| crystal | space group | system | functional | remark | result |
|---|---|---|---|---|---|
| m-ZrO$_{2}$ | - | chlorine–vacancy defect pair (ClO–VO), charge -2, spin 1/2, on the O site with 4 Zr at a mean 2.21 Å and the O site with 3 Zr at a mean 2.09 Å, about C1 symmetry, nucleus: O with 4 Zr at 2.14 to 2.30 Å, 2.3 Å from the atom with the most spin | PBEsol on HSE06 geometries | the sign means little, as η is near 1 | ¹⁷O quadrupole coupling constant 0.55 MHz |
| low quartz (SiO$_{2}$) | - | carbon–germanium defect pair (CO–GeSi), charge -1, spin 1/2, about C1 symmetry, nucleus: O with 2 Si at 1.61 to 1.62 Å, 3.53 Å from the atom with the most spin | r2SCAN on HSE06 geometries | - | ¹⁷O quadrupole coupling constant -5.35 MHz; spin density integrated over the atom's Voronoi cell 0.009 electrons |
| monoclinic HfO2 | P21/c | Si on Hf's site next to interstitial O, charge +1, spin 1/2, about C1 symmetry, nucleus: O with 1 Si at 1.77 Å and 2 Hf at 2.08 to 2.18 Å, 2.28 Å from the atom with the most spin | r2SCAN on HSE06 geometries | - | ¹⁷O quadrupole coupling constant -2.80 MHz; spin density integrated over the atom's Voronoi cell 0.110 electrons |
| InGaZnO$_{4}$ | P2/m, #10 | nitrogen–vacancy defect pair (NO–VZn), Ga and Zn ordered in rows, charge -2, spin 1/2, on the O site with 2 Ga and 2 Zn at a mean 2.03 Å, about Cs symmetry, nucleus: O with 2 Ga at 1.82 Å and 1 Zn at 2.15 Å, 3.09 Å from the atom with the most spin | r2SCAN on HSE06 geometries | - | ¹⁷O quadrupole coupling constant -5.22 MHz; spin density integrated over the atom's Voronoi cell 0.008 electrons |
| alpha-Al$_{2}$O$_{3}$ | R$\bar{3}$c, #167 | nitrogen substitutional on oxygen (NO), charge +2, spin 1/2, about C1 symmetry, nucleus: O with 4 Al at 1.88 to 2.08 Å, 2.52 Å from the atom with the most spin | r2SCAN on HSE06 geometries | - | ¹⁷O quadrupole coupling constant 2.22 MHz; spin density integrated over the atom's Voronoi cell 0.049 electrons |
| ZnO | - | indium–vacancy defect pair (InZn–VZn), charge 0, spin 1/2, about C1 symmetry, nucleus: O with 3 Zn at 2.00 to 2.01 Å, with the most spin | r2SCAN on HSE06 geometries | - | ¹⁷O quadrupole coupling constant -6.47 MHz; spin density integrated over the atom's Voronoi cell 0.554 electrons |
| hafnon (HfSiO$_{4}$) | - | silicon vacancy (VSi), charge 0, spin 1, about C1 symmetry, nucleus: O with 1 Si at 1.63 Å and 2 Hf at 2.15 to 2.23 Å, 3.28 Å from the atom with the most spin | PBEsol on HSE06 geometries | a lower, rearranged state exists; the state is in doubt; the sign means little, as η is near 1 | ¹⁷O quadrupole coupling constant -2.34 MHz |
| rutile SnO2 | P42/mnm | Al on Sn's site, charge 0, spin 1/2, about C2v symmetry, nucleus: O with 1 Al at 1.95 Å and 2 Sn at 2.06 to 2.07 Å, 2.74 Å from the atom with the most spin, mean of 4 alike | r2SCAN on HSE06 geometries | - | ¹⁷O quadrupole coupling constant 4.75 MHz; spin density integrated over the atom's Voronoi cell 0.054 electrons |
| HfZrO$_{4}$ | Pc, #7 | germanium substitutional on hafnium (GeHf), polar orthorhombic phase, Hf and Zr in alternate (001) planes, charge +1, spin 1/2, about C1 symmetry, nucleus: O with 2 Hf at 2.01 to 2.24 Å and 1 Zr at 2.15 Å, 2.76 Å from the atom with the most spin | r2SCAN on HSE06 geometries | - | ¹⁷O quadrupole coupling constant 1.53 MHz; spin density integrated over the atom's Voronoi cell 0.055 electrons |
| rutile (TiO$_{2}$) | - | iron substitutional on titanium (FeTi), charge +2, spin 2, about Cs symmetry, nucleus: O with 3 Ti at 1.91 to 2.01 Å, 4.09 Å from the atom with the most spin, mean of 2 alike | HSE06 hybrid DFT | the sign means little, as η is near 1 | ¹⁷O quadrupole coupling constant 1.69 MHz; asymmetry of the EFG tensor 0.90 |
| bixbyite In2O3 | Ia-3 | vacancy of In, charge +2, spin 3/2, on the In site with 6 O at a mean 2.19 Å, about C2 symmetry, nucleus: O with 1 O at 1.31 Å and 1 In at 2.47 Å, 3.51 Å from the atom with the most spin, mean of 2 alike | PBEsol on HSE06 geometries | a lower, rearranged state exists; the state is in doubt; the ground state is unsure; not a gapped ground state in this method; the sign means little, as η is near 1 | ¹⁷O quadrupole coupling constant -13.2 MHz |
| monoclinic Ga$_{2}$O$_{3}$ | - | gallium–oxygen divacancy (VGa–VO), charge 0, spin 1/2, on the Ga site with 4 O at a mean 1.84 Å and the O site with 3 Ga at a mean 1.91 Å, about Cs symmetry, nucleus: O with 2 Ga at 1.96 to 1.98 Å, with the most spin | r2SCAN on HSE06 geometries | - | ¹⁷O quadrupole coupling constant -13.7 MHz; spin density integrated over the atom's Voronoi cell 0.886 electrons |
| rutile GeO2 | P42/mnm | vacancy of Ge next to a vacancy of O, charge -1, spin 1/2, about Cs symmetry, nucleus: O with 2 Ge at 1.78 Å, 2.78 Å from the atom with the most spin, mean of 2 alike | HSE06 hybrid DFT | the sign means little, as η is near 1 | ¹⁷O quadrupole coupling constant -6.79 MHz; asymmetry of the EFG tensor 0.94 |
| MgO | - | vacancy–hydrogen defect pair (V$_\text{Mg}$–H$_\text{i}$), charge +1, spin 1, about Cs symmetry, nucleus: O with 6 Mg at 2.08 to 2.14 Å, 2.94 Å from the atom with the most spin, mean of 4 alike | r2SCAN on HSE06 geometries | HSE06, which gave the structure, may spread the hole too far | ¹⁷O quadrupole coupling constant -0.74 MHz; spin density integrated over the atom's Voronoi cell 0.036 electrons |
| Si2N2O | Cmc21 | Al on Si's site next to a vacancy of N, charge -1, spin 1/2, about C1 symmetry, nucleus: O with 2 Si at 1.62 to 1.65 Å, 3.69 Å from the atom with the most spin | r2SCAN on HSE06 geometries | - | ¹⁷O quadrupole coupling constant -5.27 MHz; spin density integrated over the atom's Voronoi cell 0.021 electrons |